KSn$_4$(PO$_4$)$_3$ in R3c by r²SCAN -> shortest P–O bond length 1.54 Å, shortest Sn–O bond length 2.11 Å, shortest K–O bond length 2.79 Å
Sr$_6$AsP$_2$N in P2$_1$/c by r²SCAN+rVV10 shifted to the HSE06 gap -> long-wavelength limit of the optical refractive index n$_∞$ 2.65, electronic part of the relative permittivity (ε$_{el}$) 7.03, real part of the complex refractive index at 589 nm 3.25, birefringence Δn at long wavelengths 0.066, birefringence Δn at 589 nm 0.344, photon energy at which the direct absorption coefficient reaches 1 μm⁻¹ 1.61 eV